According to GAM, LaLuY2O6 [Pm] has a hole effective mass (harmonic mean over directions) of 1.215 mₑ, a polycrystalline shear modulus in the Voigt-Reuss-Hill approximation of 27.96 GPa, a Hill Young's modulus EH of 77.94 GPa, a Γ-point frequency of the computational cell's topmost phonon branch of 561.6 1/cm, an E_mix (ref. LaYO3 and LuYO3, both P2/m) of 2.191 meV atom⁻¹ and a VRH Poisson's ratio of 0.394. According to TM, tetragonal ZrO2 (ε = +3% along [100], all other strain components zero) has an E_strain of 10.50 meV atom⁻¹ and a uniaxial stress σ (positive in tension) of 10.03 GPa. According to r2SCAN meta-GGA, MoGeSi [I4mm] has a mass per unit volume of 7.672 g/cm^3, an average nearest-neighbor distance ⟨dNN⟩ of 2.615 angstrom, an a-axis lattice constant of 3.260 angstrom, a lattice parameter c of 8.009 angstrom and a Mo-site bond length averaged over the 12 nearest neighbours of 2.759 angstrom. According to DFT (PBEsol), NbPtGe [P21/m] has a Nb-site bond length averaged over the 12 nearest neighbours of 2.828 angstrom.